| Compound | Symmetry | System | Method | Remark | Result |
|---|---|---|---|---|---|
| InMg2AgTe4 | #121 | - | a thermal average over PBEsol's bands (fitted to HSE06's, with spin-orbit coupling) | - | m*_cond (electrons, HSE06 bands) 0.171 m0 |
| BiSc3Te2 | Immm | - | r2SCAN meta-GGA | - | shear modulus G 35 GPa; Young's modulus E 90 GPa |
| SnEuLi | #187 | - | r2SCAN meta-GGA | - | atomic volume 26.5 Å^3/atom |
| NiSeO4 | Cmcm | - | r²SCAN+U | - | maximum magnetic moment on an individual atom 1.72 μ_B; μ_0M_s 0.00 T; energy of the lowest non-ferromagnetic order relative to the ferromagnetic state -12 meV per magnetic atom |
| Ga2Mg3La | #12 | (20-1)-oriented surface | r2SCAN meta-GGA | - | surface formation energy 0.87 J/m² |
| Re2La3O10 | #12 | - | r2SCAN meta-GGA | the magnetic order is undecided | magnetic moment 0.07 μ_B/atom |
| PdCrSbO6 | P42nm | - | r²SCAN+U | - | E_f -1.51 eV per atom |
| Al2InP3 | #9 | - | HSE06 hybrid DFT | - | theoretical Eg (direct) 2.51 eV; density 3.29 g/cm3; decomposition energy (negative if stable) 5 meV per atom |
| Be2TeS | #122 | - | r²SCAN+rVV10 | - | atomic volume 18.1 Å^3/atom |
| GaAgTeSe | #9 | - | phonons at Γ and the response to a field (r²SCAN+rVV10) | - | static dielectric constant εs (AMSET input) 11.4; effective polar optical phonon energy 24 meV |
| Ta2Cr2C3 | C2/m | (31-1) surface, no spin | DFT (PBEsol) | - | surface formation energy 2.23 J/m² |
| AgZnInTe3 | C222 | temperature: 300 | r2SCAN meta-GGA | - | r2SCAN-BTE phonon thermal conductivity at 300 K, maximised over all directions 2.34 W/m·K; lattice contribution to the thermal conductivity at 300 K (directional average, single isotope per element, r2SCAN + BTE) 2.17 W/m·K; Γ_4ph/Γ_total of heat-carrying phonons at 300 K (r2SCAN, BTE) 23.9 %; Λ50 at 300 K (phonon BTE, r2SCAN) 84.2 nm; BTE-calculated LTC along the a axis at 300 K using r2SCAN 2.34 W/m·K; component of the lattice thermal conductivity tensor along b at 300 K (DFT-r2SCAN, BTE) 1.84 W/m·K |
| Al2Sr2O5 | #46 | - | r²SCAN+rVV10 | - | magnetic moment 0.00 μ_B/atom |
| GdNiSi3 | Cmmm | - | DFT (PBEsol) | - | Hubbard-I promotion energy of an f electron into empty conduction states 7.4 eV |
| defect chalcopyrite Ga2ZnTe4 | #82 | - | Boltzmann equation in the hybrid HSE06 | - | ratio of coherences' conductivity κC to total lattice thermal conductivity at 300 K (Boltzmann equation, HSE06) 0.76 %; lattice thermal conductivity anisotropy ratio κ_max/κ_min at 300 K (BTE, HSE06) 1.23; HSE06-BTE phonon thermal conductivity at 300 K, minimised over all directions 4.89 W/m·K; mean relative phonon linewidth at 300 K (BTE, HSE06) 0.83 %; HSE06 lattice thermal conductivity κ_lat at 300 K, averaged over x, y and z 5.3 W/m·K |
| double perovskite OsFeCa2O6 | - | - | r2SCAN meta-GGA | - | density 6.18 g/cm3; decomposition energy (negative if stable) -38 meV per atom; cohesive energy (E_coh) 5.64 eV per atom |